Computed values

| Compound | System | Functional | Remark | Core-level C 1s binding-energy shift (relative to C bonded to 3 H and C in gaseous SiH2(NEt2)2) [eV] |
|---|---|---|---|---|
| dehydrated amorphous SiO2 surface exposing strained silicon atoms and bearing 1.4 free OH groups per square nanometer | C atom (in C4H12NSi; bonded to 3 H and C; one of 2 alike) of reacted SiH2(NEt2)2 (split into C4H12NSi (on O) and C4H10N (on Si)), adsorption density 0.69 nm⁻² | HSE06 ΔSCF on r²SCAN+rVV10 geometries | not checked against measurements; one small patch, and a learned potential made the glass; the surface is metastable, as it has a lower form; other products may be lower | 0.27 |